With ωB97X-D3(BJ), we obtain for the abstraction reaction H + Ta(N(CH3)2)5 → Ta(CH3NCH2)(N(CH3)2)4 + H2 (gas phase) a ΔrS(298 K, 1 bar) of 31.5 J/(mol K) and a change in zero-point energy on reaction of -10.4 kJ mol⁻¹.